| Formula | Symmetry | Case | Functional | Remark | Result |
|---|---|---|---|---|---|
| ordered CaHg2.5Cd2.5O6HCl | P21/m | (0 0 1) face | r2SCAN+rVV10 | - | semilocal electron affinity χ = E_vac − E_C 4.79 eV; E_vac − E_VBM (semilocal DFT) 6.59 eV |
| Ta2SiC3 | R3m | - | r²SCAN | - | B_0 269 GPa |
| Y5Ge4Se14 | P1 | - | r2SCAN+rVV10 | - | modulus of elasticity in shear 23 GPa; Young's modulus E 60 GPa |
| RuPtAs | Fm-3m | - | r2SCAN+rVV10 | - | calculated band gap 0.00 eV |
| CsBiO2 | R-3 | (11-20) face | r2SCAN+rVV10 | - | surface energy per unit area 0.31 J m-2 |
| Na2Bi2Ti3O10 | Pc | - | r2SCAN+rVV10 | - | average volume per atom 12.2 Å3/atom |
| Pd3Zn23 | Pm | - | RPBE | relaxed again to a volume 9% larger than its try's | RPBE ΔE_ads(*H) 0.29 eV |
| MoIn15Al16Sb32 | P-42m | - | r2SCAN+rVV10 | - | B_0 52 GPa |
| Na2GaF5 | Cmcm | (1 1 0) face | r²SCAN | - | surface energy per unit area 0.34 J m-2 |
| ZnTiSiO5 | Cc | - | r²SCAN | - | electronic dielectric permittivity ε_el (r2SCAN meta-GGA) 4.76 |
| NaBiTeS | F-43m | - | r2SCAN+rVV10 | - | modulus of elasticity in shear 25 GPa; Young's modulus E 61 GPa |
| Sc5HfN4 | C2/m | - | r²SCAN | - | ΔH_f -1.71 eV atom⁻¹ |
| BaGa4O7 | C2/c | (3 1 -1) face | r²SCAN | - | ionization potential 6.40 eV |
| chalcopyrite CdSnP2 | I-42d | (102) surface | r²SCAN | - | surface energy per unit area 0.73 J m-2 |
| LaNbO4 | P21/c | (1 0 0) face | r2SCAN+rVV10 | - | surface energy per unit area 1.05 J m-2 |
| FeCoAl2 | P4/mmm | - | r²SCAN | - | max. atomic moment 1.73 Bohr magnetons; magnetization 0.21 T; absolute value of the spin polarization at E_F 56 % |